Computed values

Q: What does r²SCAN give for Sr_i in a-Si:H ([H] = 10 at.%) (charge +2, mean over cells' lowest sites) (remark: this method missed its lab check; a learned potential made the glass)?
A: The nearest-neighbor distance of Sr is 2.44 Å.

Q: What does r²SCAN give for an interstitial Sr atom in sp²-bonded a-BN (charge +2, mean over cells' lowest sites) (remark: this method missed its lab check; the glass is a bond-switching model)?
A: The nearest-neighbor distance of Sr is 2.54 Å.